Computed values

DFT (PBEsol) run on MnCuSrGe2(100) in I-4m2, 4.2 Å thick layer finished: theoretical energy band gap = 0.00 eV